Calculated properties

formula & system & theory & remark & result \\
\hline
bismuth adatom on free-standing single-layer 1T-ZrSe2 & - & DFT-HSE06 & such sites, shapes and spins missed their lab check & N_↑ − N_↓ (q = +2) 1 μB; shortest Bi–Se interatomic distance at charge +2 2.67 Å; elevation of the bismuth atom above the sheet's outer plane of atoms with charge +2 1.88 Å; Bader charge of the Bi atom in charge state +2 0.93 e; N_↑ − N_↓ (q = +1) 0.0 μB; shortest Bi–Se interatomic distance at charge +1 2.68 Å \\
O vacancy near the interface of SiO2 on a Si0.5Ge0.5(001) layer strained to the Si lattice & interface 1, 0.3 Å into Si0.5Ge0.5, 2×Si coordination & DFT-HSE06 & one site in one model & net magnetic moment (spin only) in charge state 0 0.00 μB; R_min(Si-Si) across the vacancy (charge 0) 2.61 Å \\